Simulation summary

hexagonal Li4C2N3F3 (P-62m, no. 189) was studied in PET-MAD-S 1.6 (machine-learned potential) (remark: doubtful: it includes the strain energy of another functional's geometry), where its enthalpy of formation equals -0.43 eV/atom.
Within LDA, monoclinic CoNiO2 (cobalt nickel oxide) (P2/m, no. 10) (+1.2% isotropic strain within the (001) plane) is found to have a maximum spin magnetic moment on a single atom of 2.240 Bohr magnetons, a ΔE vs. the undeformed cell of 3.187 meV atom⁻¹ and an average in-plane stress (tensile positive) of 4.678 GPa.
Within PBE+D3(BJ), W2Mo2S5Te3 (Cm) (+0.75% biaxial strain in the (010) plane) is found to have a mh* (harmonic average over directions) of 1.209 m0, a ΔE vs. the undeformed cell of 0.742 meV atom⁻¹ and an average in-plane stress (tensile positive) of 0.885 GPa.
orthorhombic intermetallic Co3Ag (Pmmm, no. 47) (-3% isotropic strain within the (001) plane) was studied in r2SCAN, where its average DOS within approximately ±0.2 eV of the Fermi level equals 0.935 states/eV per atom, its Fermi velocity averaged over the Fermi surface equals 3.093 10⁵ m/s, its spin polarization near the Fermi level equals -73.27 % and its maximum spin magnetic moment on a single atom equals 1.875 Bohr magnetons.
Within SevenNet-0 (machine-learned potential), tetragonal Ba2SnTiO6 (barium tin titanium oxide) (P4/mmm, no. 123) (-1.5% isotropic strain within the (110) plane) is found to have a volume per atom of 13.6 Å³ per atom.
Within r2SCAN, cubic Li3Bi (Fm-3m) (-2.25% uniaxial strain along [111]) is found to have an electron band mass of 0.33 m0.
Within PBE0@PBE, tetragonal KLaSn2O6 (potassium lanthanum tin oxide) (P4/mmm, no. 123) is found to have a theoretical energy band gap of 3.87 eV.
Within HSEsol+SOC, rhombohedral SbBN2 (R3m, no. 160) is found to have a theoretical energy band gap of 0.00 eV.